Calculated properties

Within r²SCAN+rVV10, an Al atom (in AlCl2; bonded to 2 Cl, and to 2 Ru of the surface) of reacted AlCl3 (split into AlCl2 (on Ru) and Cl (on Al and Ru)) on clean RuAl(110) slab (coverage 1.00 × 10¹⁴ cm⁻²) (remark: other products may be lower) is found to have a shortest Al–Cl bond length of 2.10 Å, a length of the longest aluminum–chlorine bond of 2.23 Å, a smallest r(Al–Ru) to a substrate atom of 2.42 Å, a longest Al–Ru(surf) bond length of 2.67 Å and a z − z(top heavy atom of the adsorbate-free surface) of 2.1 Å.
An Al atom (bonded to 3 Cl, and to N of the surface) of intact adsorbed AlCl3 on pristine (0001) facet of β-phase Si3N4 (coverage 0.67 × 10¹⁴ cm⁻²) was studied in r²SCAN+rVV10 (remark: the surface is metastable, as it has a lower form; at best metastable, as a reacted form is lower), where its shortest Al–Cl bond length equals 2.07 Å, its length of the longest aluminum–chlorine bond equals 2.36 Å, its length of the Al-N bond to the substrate equals 1.79 Å and its z − z(top heavy atom of the adsorbate-free surface) equals 1.4 Å.
Within r²SCAN+rVV10, an Al atom (in AlCl2; bonded to 2 Cl, and to O and Ir of the surface) of reacted AlMeCl2 (split into AlCl2 (on Ir and O) and CH3 (on O)) on Ir(111) with one fcc-bound O atom per four top-layer Ir atoms (2×2 periodicity) (coverage 0.98 × 10¹⁴ cm⁻²) (remark: other products may be lower) is found to have a shortest Al–Cl bond length of 2.10 Å, a length of the longest aluminum–chlorine bond of 2.25 Å, a length of the Al-O bond to the substrate of 1.79 Å, a length of the Al-Ir bond to the substrate of 2.46 Å and a z − z(top heavy atom of the adsorbate-free surface) of 1.0 Å.
An Al atom (bonded to 3 Cl, and to N of the surface) of intact adsorbed AlCl3 on Si(100)-(2×1) with one NH2 and one H coadsorbed on each dimer in a non-alternating arrangement along the row (coverage 0.85 × 10¹⁴ cm⁻²) was studied in r²SCAN+rVV10, where its shortest Al–Cl bond length equals 2.11 Å, its length of the longest aluminum–chlorine bond equals 2.13 Å, its length of the Al-N bond to the substrate equals 1.95 Å and its z − z(top heavy atom of the adsorbate-free surface) equals 1.6 Å.
An Al atom (bonded to 3 Cl, and to Si of the surface) of intact adsorbed AlCl3 on bare NiSi(010), in the setting Pnma, whose b is the shortest axis (coverage 0.89 per nm²) was studied in r²SCAN+rVV10 (remark: the thin slab distorts; the surface is metastable, as it has a lower form), where its shortest Al–Cl bond length equals 2.10 Å, its length of the longest aluminum–chlorine bond equals 2.31 Å, its length of the Al-Si bond to the substrate equals 2.46 Å and its z − z(top heavy atom of the adsorbate-free surface) equals 2.3 Å.
Within r²SCAN+rVV10, an Al atom (bonded to 3 Cl, and to N of the surface) of intact adsorbed AlCl3 on bare cubic TaN(100), distorted (coverage 0.65 per nm²) (remark: the thin slab distorts; the surface is metastable, as it has a lower form) is found to have a shortest Al–Cl bond length of 2.09 Å, a length of the longest aluminum–chlorine bond of 2.21 Å, a length of the Al-N bond to the substrate of 1.83 Å and a z − z(top heavy atom of the adsorbate-free surface) of 2.1 Å.